Calculated properties

ordered CdTe₀.₃₇₅Se₀.₅S₀.₁₂₅ [Cm, monoclinic] was studied in SevenNet-l3i5 (machine-learned potential), where its enthalpy of formation equals -0.55 eV/atom. Within SevenNet-0 (machine-learned potential), Au₂In₃IrY₃ [P6̄2m, hexagonal] is found to have an enthalpy of formation of -0.74 eV/atom. Within DFT (PBEsol), CrMo₃ [P4/mmm, tetragonal] is found to have an enthalpy of formation of 0.06 eV/atom. S₃SbSc₄Te [Cm, monoclinic] was studied in DFT-LDA (remark: doubtful: it includes the strain energy of another functional's geometry), where its enthalpy of formation equals -1.72 eV/atom. δ-Al₃Pd₂ [P3̄m1, trigonal] was studied in r2SCAN+D3(BJ), where its enthalpy of formation equals -0.80 eV/atom. Within r2SCAN meta-GGA, Al₂BaO₄ [Ama2, orthorhombic] is found to have an enthalpy of formation of -3.39 eV/atom. Experimentally, Al2BaO4 (P63) has a formation enthalpy of -2327.6 kJ/mol (298 K). Within HSE06 hybrid DFT, ordered Cd₀.₈Zn₀.₂Se₀.₄Te₀.₆ [Imm2, orthorhombic] is found to have an enthalpy of formation of -0.66 eV/atom. Al₆As₃Ga₂N₄Sb [Cm, monoclinic] was studied in DFT (PBEsol), where its enthalpy of formation equals -0.43 eV/atom. Within r2SCAN+SOC, Mo₃V₄ [R3̄m, rhombohedral] is found to have an enthalpy of formation of -0.12 eV/atom. ilmenite FeO₃Ti was studied in DFT (PBEsol), where its enthalpy of formation equals -2.25 eV/atom. Measurements on it find a formation enthalpy of -1235.5 kJ/mol (298 K). ordered Na₀.₆₂₅Li₀.₃₇₅ [Im3̄m, cubic] was studied in mBEEF, where its enthalpy of formation equals 0.04 eV/atom. Within r2SCAN meta-GGA, Pd₄Ti₃ [I4/mmm, tetragonal] is found to have an enthalpy of formation of -0.59 eV/atom.